Computed values

compound & symmetry & functional & result \\
\hline
IrGe & P6_3/mmc & r2SCAN meta-GGA & average partial charge on iridium by Bader partitioning -0.62 e; average partial charge on germanium by Bader partitioning 0.62 e \\
TiRhPdZn & I-4m2 & r2SCAN meta-GGA & average partial charge on titanium by Bader partitioning 1.53 e; average partial charge on rhodium by Bader partitioning -0.93 e; average partial charge on palladium by Bader partitioning -0.82 e; average partial charge on zinc by Bader partitioning 0.22 e \\
LuCrO4 & I4122 & r²SCAN+U & average partial charge on lutetium by Bader partitioning 2.28 e; average partial charge on chromium by Bader partitioning 2.11 e; average partial charge on oxygen by Bader partitioning -1.10 e \\
U2Mo3Si4 & P2_1/c & r2SCAN meta-GGA & average partial charge on uranium by Bader partitioning 1.23 e; average partial charge on molybdenum by Bader partitioning 0.25 e; average partial charge on silicon by Bader partitioning -0.80 e \\
MgPt3Si2 & C2/m & r2SCAN meta-GGA & average partial charge on magnesium by Bader partitioning 1.68 e; average partial charge on platinum by Bader partitioning -1.37 e; average partial charge on silicon by Bader partitioning 1.21 e \\
RbScSe2 & P6_3/mmc & r²SCAN+rVV10 & average partial charge on rubidium by Bader partitioning 0.78 e; average partial charge on scandium by Bader partitioning 1.83 e; average partial charge on selenium by Bader partitioning -1.30 e \\
InNb(PO4)2 & C2/m & r2SCAN meta-GGA & average partial charge on indium by Bader partitioning 0.94 e; average partial charge on niobium by Bader partitioning 3.02 e; average partial charge on phosphorus by Bader partitioning 3.88 e; average partial charge on oxygen by Bader partitioning -1.47 e \\
Mo4Cr & I4/m & r2SCAN meta-GGA & average partial charge on molybdenum by Bader partitioning -0.07 e; average partial charge on chromium by Bader partitioning 0.28 e \\